First-principles data

cubic pyrochlore scandium pyrogermanate by r2SCAN → theoretical minimum vertical band gap 4.347 eV